Computed values

Fm-3m Pb(110) on P6322 SrTa4O11(10-12) by r2SCAN+rVV10 -> shortest nearest-neighbor distance across the interface 2.33 Å
NiAs-type rhodium monotelluride (10-10)/orthorhombic Sr3GeO(100) by r2SCAN+rVV10 -> shortest nearest-neighbor distance across the interface 2.69 Å, interface dipole potential step ΔV 2.65 eV